Computed values

harmonic transition-state theory on RPBE//rev-vdW-DF2 predicts that the reaction N2* → 2 N* on Hf/N-terminated HfN(100) (remark: the program warned about an electronic state; a much lower path may exist; an earlier saddle may be higher) has a lg(k<sub>fwd</sub>/s⁻¹) at 200 °C of -20.3, a lg(k<sub>fwd</sub>/s⁻¹) at 300 °C of -14.8, a lg(k<sub>fwd</sub>/s⁻¹) at 400 °C of -11.0, a log10 of the site-normalized backward rate constant in s⁻¹ at unit coverages, 300 °C of 0.4 and a log10 of the probability of reaction per surface impingement from the gas at 300 °C of -27.1.